## orthorhombic PtMo5Nb6 [Immm], (001) surface plane, 6.8 Å film
GGA-PBEsol results
electronic density of states near the Fermi level (within about 0.2 eV): 1.193 states/eV per atom